DFT results

| crystal | symmetry | method | RMS Fermi velocity vF,rms [10⁵ m/s] | plasma energy along the a direction [eV] | b-axis plasma frequency [eV] | plasma frequency ωp along c [eV] |
|---|---|---|---|---|---|---|
| intermetallic In4PbBi3 | #140 | r2SCAN meta-GGA | 6.22 | 4.38 | 4.38 | 2.38 |